Simulation summary

Ca2SeS (space group P4/mmm)
functional: DFT (r2SCAN)
avg. Bader vol. (Ca): 13.6 Å3
avg. Bader vol. (Se): 36.7 Å3
avg. Bader vol. (S): 34.6 Å3

LiTlCuBr4 (space group P-1)
functional: r2SCAN+U+rVV10
avg. Bader vol. (Li): 3.9 Å3
avg. Bader vol. (Tl): 31.7 Å3
avg. Bader vol. (Cu): 13.7 Å3
avg. Bader vol. (Br): 36.3 Å3

Ti2PTe (space group R3m)
functional: DFT (r2SCAN)
avg. Bader vol. (Ti): 10.8 Å3
avg. Bader vol. (P): 22.3 Å3
avg. Bader vol. (Te): 29.8 Å3

NiPd2Ga8 (space group C2/m)
functional: DFT (r2SCAN)
avg. Bader vol. (Ni): 13.9 Å3
avg. Bader vol. (Pd): 18.9 Å3
avg. Bader vol. (Ga): 15.4 Å3

Sr3In2Al2 (space group Immm)
functional: DFT (r2SCAN)
avg. Bader vol. (Sr): 23.2 Å3
avg. Bader vol. (In): 50.2 Å3
avg. Bader vol. (Al): 29.1 Å3

SrO (space group P63/mmc)
functional: DFT (r2SCAN)
avg. Bader vol. (Sr): 17.1 Å3
avg. Bader vol. (O): 17.1 Å3

Ba5Au5Zn2 (space group C2/m)
functional: DFT (r2SCAN)
avg. Bader vol. (Ba): 28.9 Å3
avg. Bader vol. (Au): 36.9 Å3
avg. Bader vol. (Zn): 21.2 Å3

NiSnF6 (space group C2/m)
functional: r2SCAN+U
avg. Bader vol. (Ni): 8.7 Å3
avg. Bader vol. (Sn): 9.2 Å3
avg. Bader vol. (F): 15.1 Å3

C28H46Mn (space group P-1)
functional: r2SCAN+rVV10
avg. Bader vol. (Mn): 11.3 Å3
avg. Bader vol. (C): 9.1 Å3
avg. Bader vol. (H): 7.0 Å3

Sc3CuAl3Ge2 (space group P-62m)
functional: DFT (r2SCAN)
avg. Bader vol. (Sc): 11.6 Å3
avg. Bader vol. (Cu): 24.3 Å3
avg. Bader vol. (Al): 12.3 Å3
avg. Bader vol. (Ge): 29.2 Å3

HfZrPd2Cu2Ga2 (space group P-4m2)
functional: DFT (r2SCAN)
avg. Bader vol. (Hf): 13.1 Å3
avg. Bader vol. (Zr): 13.4 Å3
avg. Bader vol. (Pd): 19.3 Å3
avg. Bader vol. (Cu): 14.5 Å3
avg. Bader vol. (Ga): 15.2 Å3

Pd4CuAl (space group C2/m)
functional: DFT (r2SCAN)
avg. Bader vol. (Pd): 17.0 Å3
avg. Bader vol. (Cu): 10.8 Å3
avg. Bader vol. (Al): 5.4 Å3